Computed values

Q: What does r2SCAN give for the (111) surface of SrTiO3 (strontium titanate) in Pm-3m, #221 (cubic perovskite structure, 15.8 Å slab, relaxed in the 1×1 cell, a cut that shares one atomic plane's atoms between the two sides, with O outermost on one side and Sr and O on the other, on the side cut with Sr and O outermost, for the Ti atom 1.32 Å below the outermost atom) (remark: in r2SCAN the structure is unstable, or nearly so, even before it's strained; may depend on the slab's thickness)?
A: The outward displacement from the ideal bulk position is 0.04 Å, the in-plane displacement from the bulk position is 0.44 Å, the Bader effective charge Q is 2.15 e and the nearest Ti–O separation is 1.767 Å.

Q: What does r²SCAN+rVV10 give for an O vacancy near the interface of amorphous SiO2 on single-layer MoS2 (distance to interface 2 = 3.2 Å, in a-SiO2, Si coordination number 2) (remark: one site in one model; one charge is only metastable; the same calculation in HSE06 missed its lab check)?
A: The thermodynamic charge transition level ε(+1/0) relative to the valence band maximum of monolayer MoS2 is -1.10 eV.

Task: estimate the LAK on r²SCAN geometries result for InAlP2 (P-4m2) with C on 6.25% of the Al sites (6.8×10²⁰ cm⁻³) (ordered alloy, periodic array of neutral dopants, at the undoped r2SCAN lattice, site symmetry m, no spin-orbit coupling) (remark: not checked against measurements; another form is close in energy, and other methods may prefer it; other states lie between the host-like edges).
Answer: calculated change in the gap between the host-like VBM and CBM on doping 0.001 eV

Task: estimate the r²SCAN+rVV10 result for Pd_1 on Ir(111).
Answer: shortest distance to an Ir atom at the most stable adsorption site 2.60 Å, zad − z_top(clean) at the lowest-energy site 2.07 Å, QTAIM (Bader) charge at the minimum-energy site 0.06 e, absolute value of the Hirshfeld-projected spin moment on the adatom, most stable site 0.00 Bohr magnetons and hcp versus fcc hollow energy difference, hcp minus fcc 0.056 eV

Q: What does HSE06 give for Ti on Cd's site in zinc-blende CdTe in F-43m (in its lowest form at each charge) (remark: not checked against measurements)?
A: The relaxation volume ΔV_rel of the 0 charge state is -1.2 Å3, the strain derivative of the formation energy in charge state 0 under tensile biaxial strain in the (001) plane is 2 meV/% and the ∂E_form/∂ε for [110] uniaxial loading with free lateral relaxation, tensile strain positive, charge 0 is 1 meV/%.

Q: What does rev-vdW-DF2 give for RhH(CO)4 adsorbed on the Rh(111) surface precovered with 6.0 × 10^14 NH/cm² (lateral cell area: 1.01 nm²) (remark: a bond is so stretched that an adsorbate may be little more than its pieces; the layer rearranges into a higher form than its reference, and a lower one may exist; an adsorbed state may be short-lived; it may split as it lands)?
A: The net charge of the adsorbed species by Bader analysis is -0.79 e, the work function change upon adsorption, ΔΦ is 1.26 eV and the largest harmonic frequency of the adsorbed species is 2002 cm^-1.

Task: estimate the PBEsol on HSE06 geometries result for the complex formed by a substitutional Mg impurity at the Hf site and a substitutional Mg impurity at the Hf site (Mg_Hf–Mg_Hf) in HfO2 (hafnium oxide) in Pca2_1, #29 (charge -1, spin 1/2, about C1 symmetry, nucleus: Mg with 6 O at 2.05 to 2.30 Å, part of the defect, 3.19 Å from the atom with the most spin) (remark: this charge is never the stable one; the electron may be partly the host's own).
Answer: ²⁵Mg NQCC -6.95 MHz and spin density integrated over the atom's Voronoi cell 0.009 electrons

Q: What does LAK on r²SCAN geometries give for an O atom (bonded to 2 In and 2 Ga; 2.61 Å from the defect) at an O vacancy (charge 0; the missing O was bonded to 2 In and 1 Ga; nearest metals In at 1.7 Å, Ga at 1.9 Å, In at 2.4 Å, In at 3.4 Å and In at 3.4 Å) in indium gallium oxide (amorphous, 2 In per 1 Ga) (remark: such values missed their lab check; a learned potential made the glass; it may ionize in a larger cell)?
A: The electric quadrupole coupling constant C_Q of the O-17 nucleus is 2.04 MHz.

Task: estimate the r2SCAN result for the complex of two chlorine atoms replacing two molybdenum atoms in Mo (molybdenum) in Im-3m, #229 (108-site cell, d = 2.78 Å (sites 2.73 Å apart), no host neighbours in common) (remark: this method missed its lab check on indium's pairs in Cu and Ag).
Answer: E_bind (> 0 attractive, < 0 repulsive) 1.095 eV

Q: What does HISS give for a gallium vacancy near the interface of Al2SiO5 with the (0001) surface of GaN (1.5 Å inside GaN from its N-polar (000-1) interface with Al2SiO5 (interface 2), bonded to 4 N) (remark: one site in one model; the same calculation in HSE06 missed its lab check)?
A: The -1/-2 trap level above the GaN valence band edge is 2.48 eV.

Task: estimate the r2SCAN result for substitutional Zn on an Si site near the amorphous SiO2/amorphous InGaZnO4 interface (distance to interface 1 = 5.3 Å, in a-SiO2, O coordination number 4) (remark: one site in one model; involves a charge at which the stack's own anions bond to each other; the same calculation in HSE06 missed its lab check).
Answer: defect effective U parameter centered on charge state -1 0.78 eV

Task: estimate the RPBE on r²SCAN geometries result for Ag diffusing by the vacancy mechanism in TiSi2 (titanium disilicide) in Cmcm, #63 (on the Ti site, paired with a V_Ti, axes a < c < b, rich limits from the pure elements or spontaneous vacancy formation, competing phases ignored) (remark: the same calculation in r2SCAN missed its lab check; an upper bound; diffusion in real samples may be far faster).
Answer: diffusion activation energy at the equilibrium vacancy concentration under Ti-rich conditions 6.14 eV and diffusion activation energy at the equilibrium vacancy concentration under Si-rich conditions 4.76 eV

Q: What does optB88-vdW//rev-vdW-DF2 give for the reaction Al(acac)(CH3)2* → Al(CH3)2* + acac* on Al/Ru-terminated RuAl(110) (acac: acetylacetonate) (remark: the same calculation in rev-vdW-DF2 missed its lab check)?
A: The forward activation barrier from the adsorbed reactant is 1.33 eV and the apparent activation barrier, referenced to the gas-phase reactant is -0.95 eV.

Q: What does PBEsol ΔSCF on HSE06 geometries give for an O atom (bonded to 1 H at 0.98 Å and 2 Al at 1.77 to 1.81 Å; bonded to the added H; 4.9 Å into the amorphous Al2O3 from the interface at the Ga face (0001) of Al0.25Ga0.75N) at interstitial H (charge +1; 4.9 Å into the amorphous Al2O3 from the interface at the N face (000-1) of Al0.25Ga0.75N) in a stack of Al2O3/Al0.25Ga0.75N(0001) interface (remark: atoms' shifts narrowly missed their lab check; one small model of the interface; the glass has partly ordered)?
A: The O 1s BE shift (reference: mean peak position inside the amorphous Al2O3, defect absent) is 1.64 eV, the O 1s core-level shift in the initial-state approximation, relative to the average for atoms inside the amorphous Al2O3 in the absence of the defect is 1.07 eV and the screening contribution to the O 1s binding-energy shift with respect to the average inside the a-Al2O3 without the defect is 0.57 eV.

Task: estimate the RPBE ΔSCF on r²SCAN+rVV10 geometries result for a Cl atom (in Cl3Ta; bonded to Ta; accepting an H bond from N; Cl-Ta 2.39 Å; one of 2 alike) of the adsorbed product of the step N-TaCl4* + H → N-TaCl3* + HCl (earlier: TaCl5 binds at N-H and loses Cl as HCl) on θ-TaN(0001), with a full layer of NH in the places of the next N (at a coverage of 1.12/nm²) (remark: its lab check passed, but had no case like this; an idealized termination; the program warned about the relaxation's electronic state; the slab is probably too thin, so it may be 0.4 eV off; the product may have lower forms).
Answer: Cl 2p3/2 BE (vs. EF, one-point calibration to experiment) 198.02 eV

Task: estimate the HSE06 result for the complex formed by B on the N site and N on the B site (B_N–N_B) in h-boron nitride (at the measured lattice, charge -1, spin 1/2, about C1 symmetry, nucleus: B with 3 N at 1.44 to 1.48 Å, 4.03 Å from the atom with the most spin) (remark: this charge is never the stable one; in a test radical the isotropic part was over 25% off the all-electron value).
Answer: smallest-magnitude principal value of the ¹¹B hyperfine tensor 0.81 MHz, ¹¹B principal hyperfine component A2 (intermediate in magnitude) 1.64 MHz, ¹¹B principal hyperfine component Azz (largest in magnitude) 11.8 MHz and core-polarization contribution to the ¹¹B isotropic hyperfine coupling constant -5.62 MHz

Q: What does ωB97X-D3(BJ) give for gaseous BMe2(acac) (name: (acetylacetonato)dimethylborane)?
A: The charge on the B atom from Hirshfeld population analysis (HPA) is 0.14 e, the least positive Hirshfeld charge on one methyl ligand is -0.14 e, the most positive Hirshfeld ligand charge q(CH3) is -0.13 e and the acac ligand charge (Hirshfeld) is 0.13 e.

Q: What does r²SCAN with a full core hole give for an O atom (neighbours Ga at 1.85 Å (which has 4 O), In at 2.09 Å (5 O), In at 2.14 Å (4 O); 2.57 Å from the defect) at an O vacancy (charge +2; the missing O was bonded to 3 In; nearest metals In at 2.2 Å, In at 2.4 Å, In at 2.7 Å, Ga at 2.8 Å and Zn at 3.3 Å) in amorphous phase of In-Ga-Zn-O with 2:3:1 cation stoichiometry (remark: such values missed their lab check; a learned potential made the glass)?
A: The O K-edge XANES onset shift (same atom, with defect minus without) is -0.08 eV and the defect-induced shift of the same atom's O K-edge absorption centroid is -0.27 eV.

Q: What does HSE06 give for an Al vacancy near the heterointerface of Al0.25Ga0.75N grown pseudomorphically on GaN(0001) (interface 1 (Ga-polar (0001) GaN vs Al0.25Ga0.75N), 4.2 Å into Al0.25Ga0.75N, 4 N nearest neighbours) (remark: one site in one model; the defect moves or rebonds away from this site)?
A: The spin-only total magnetic moment of the supercell, charge state +4 is 1 Bohr magnetons, the shortest distance between N atoms on opposite sides of the vacancy, charge state +4 is 1.26 Å and the max. Hirshfeld spin per atom (N, q = +4) is 0.76 Bohr magnetons.

Q: What does LAK on r²SCAN geometries give for α-Ga2O3 (R-3c) with Cl on 2.08% of the O sites (1.3×10²¹ cm⁻³) (periodic array of neutral dopants, at the undoped r2SCAN lattice, no spin-orbit coupling) (remark: not checked against measurements)?
A: The EF − EC (rigid-band approximation, undoped host at the same electron concentration) is 1.258 eV and the N(EF) of the undoped host with rigid bands filled to the same electron concentration is 2e+21 per eV per cm³.

Q: What does transition-state theory on RPBE//r²SCAN+rVV10 give for the reaction N-ZrCl2(NH2)* + NH3 → N-ZrCl(NH2)2* + HCl (co-reactant's ligand exchange; following N-H* + ZrCl4 → N-ZrCl3* + HCl and then N-ZrCl3* + NH3 → N-ZrCl2(NH2)* + HCl; the grafted Zr is bonded to one N and three NH2 of the surface) on β-Si3N4(0001) with 6.0 NH2 and 6.0 NH per nm² (1.50 nm² cell) (remark: r2SCAN+rVV10 missed its lab check on barriers; the products lie above the transition state)?
A: The log10(k/s⁻¹) from the adsorbed state at 300 °C is -0.4 and the log10(k/s⁻¹) from the adsorbed state at 400 °C is 1.3.

Q: What does TASK give for a single O vacancy near where Al2O3 meets the As-terminated (001) face of GaAs (a-Al2O3, 4.7 Å from interface 1 = upper As-terminated GaAs(001) surface in contact with Al2O3, 2×Al coordination) (remark: one site in one model; one charge is only metastable; the same calculation in HSE06 missed its lab check)?
A: The +1/0 trap level above the GaAs valence band edge is -0.99 eV.

Task: estimate the HSE06 result for the complex formed by a substitutional Al impurity at the Ge site and a substitutional Ga impurity at the Ge site (Al_Ge–Ga_Ge) in rutile germanium dioxide in P4_2/mnm, #136 (charge -1, spin 1/2, about Cs symmetry, nucleus: O with 2 Ge at 1.86 to 1.87 Å and 1 Al at 1.88 Å, 2.67 Å from the atom with the most spin, mean of 2 alike).
Answer: ¹⁷O A-tensor eigenvalue of smallest magnitude 1.23 MHz, ¹⁷O A-tensor eigenvalue of intermediate magnitude 1.31 MHz, oxygen-17 hyperfine interaction tensor eigenvalue farthest from zero -11.4 MHz and core spin-polarisation contribution to A_iso(¹⁷O) 3.27 MHz

Task: estimate the result of a mean-field microkinetic model on optB88-vdW//rev-vdW-DF2 (worse than guessing on published processes) for thermal ALD of WSi2 on Si-terminated tetragonal WSi2(112) using W(C6H6)2 and then SiH3CH3 (doses: 10 Pa for 2 s then 100 Pa for 10 s, with 5 s purges) (remark: this model missed its lab check; the model has no sink for the precursor's carbon, so any that stays limits growth; saturation is unsure, as dense layers rebuild the surface; no growth of WSi2; that may be false, as this functional puts deposition too far uphill; the lack of growth may be false, as a ligand can't leave in the model).
Answer: net growth per cycle of silicon at a deposition temperature of 100 °C 0.00 atoms/nm² and net growth per cycle of tungsten at a deposition temperature of 100 °C 0.00 atoms/nm²

Task: estimate the ωB97X-D3(BJ) result for the gas-phase protolysis TiCp(OH)Cl2 + H2O → TiCp(OH)2Cl + HCl.
Answer: length of the reacting Ti–Cl bond in the first reactant 2.23 Å, Mayer bond order of the reacting Ti-Cl bond in the first reactant 1.09, first reactant's Hirshfeld charge on titanium 0.41 e, bond distance d(H–O) (reactant 2, reacting bond) 0.96 Å and Mayer bond order (MBO) of the reactive H–O bond in the second reactant 1.00

Q: What does B3LYP-D4/C-PCM give for the aqueous cleavage of the Si-O bond of Si(OH)3-OH by OH⁻ (6 further explicit waters, etchant at 1 mol/L, associative path) (remark: this method missed its lab check)?
A: The Gibbs free energy at 25 °C of the upper point relative to the lower point (points taken from the ωB97M-V barrier) is 71.3 kJ mol⁻¹.

Task: estimate the RPBE//rev-vdW-DF2 result for Si3H8 adsorbed on Si-terminated CoSi2(111) precovered with 2.7 Me-amd per nm² (1.49 nm² cell, Me-amd: N,N'-dimethylacetamidinate) (remark: the same calculation in rev-vdW-DF2 missed its lab check on clean surfaces; the layer has a lower arrangement that the search missed; the clean surface's cell may differ in width).
Answer: change in E_ads with respect to the pristine surface (positive = less strongly bound) 0.19 eV

Task: estimate the r2SCAN result for Ti diffusing by the vacancy mechanism in Ta2C (tantalum hemicarbide) in P-3m1, #164 (occupying the Ta lattice site, associated with a missing Ta atom) (remark: not checked against measurements; activation energies built on it missed their lab check).
Answer: migration barrier within the (001) plane 3.35 eV, Em (3D), upper bound 6.06 eV and highest transition-state energy among the impurity hops, referenced to the ground-state impurity–vacancy complex 2.62 eV

Task: estimate the ωB97X-D3(BJ) result for an intermediate of the gas-phase ligand exchange Ir(acac)(cod) + BCl3 → Ir(cod)Cl + BCl2OC(CH3)(CHC(CH3)(O)) (singlet, with both the old and the new bonds; acac: acetylacetonate, cod: 1,5-cyclooctadiene).
Answer: distance between the B and O atoms that become bonded in the reaction 1.48 Å and B-O Mayer bond order (bond formed by the reaction) 0.83

Task: estimate the PBEsol ΔSCF on r²SCAN+rVV10 geometries result for a Sb atom (in C6H18ClInSbSi2; bonded to 2 Si and In) of the adsorbed product of the step O-InCl2* + Sb(SiMe3)3 → O-InCl(Sb(SiMe3)2)* + SiMe3Cl (earlier: InCl3 monomer binds at O-H and loses Cl as HCl) on α-cristobalite SiO2(101) with 4.9 single silanols per nm² (coverage 0.61 per nm²) (remark: not checked against measurements; the product may have lower forms; less sure, as electrons probably drifted into a level that the hole pulls down).
Answer: core-level Sb 3d5/2 binding-energy shift (relative to Sb bonded to 3 Si in gaseous Sb(SiMe3)3) 0.63 eV

Task: estimate the PBEsol on rescaled r²SCAN geometries result for an added nitrogen atom in amorphous Ta50Si20N30 (one simulation cell, top saddle of the lowest-energy percolating diffusion path, with Si at 1.69 Å, Ta at 1.98 Å and Ta at 2.05 Å, ZPE neglected) (remark: not checked against measurements; exchange with the host's own atoms wasn't searched, and may be easier; for H in metallic glasses such barriers are mostly above the measured ones; a learned potential made the glass).
Answer: activation energy Qp for permeation from gaseous N2 on a per-atom basis 0.73 eV and activation energy for diffusion 2.54 eV

Task: estimate the r²SCAN+rVV10 result for a supported W_2 cluster on bare IrO2(110) (lowest-energy structure found, unreacted with the surface) (remark: this method missed its lab check; the thin slab distorts).
Answer: energy per atom above the bulk-metal reference 1.04 eV and average binding energy per atom of the supported cluster, free-atom reference (positive = bound) 7.32 eV